Computed values

Crystal, Symmetry, System, Theory, Remark, Binding energy (positive if they attract) (Zr_Hf(0) + v_Hf(0) → Zr_Hf–v_Hf(0)) [eV]
monoclinic HfO2, P21/c, Zr on Hf's site next to a vacancy of Hf, HSE, the host may rearrange around Zr_Hf–v_Hf(0); the host may rearrange around v_Hf(0), 0.04